{"compound": "zinc sulphide", "space_group": "P6₃mc, #186", "method": "PBEsol+D3(BJ)", "calculated direct gap Eg,dir [eV]": 2.011, "observed": "ZnS (β, F-43m): band gap = 3.6 eV (0 K)"}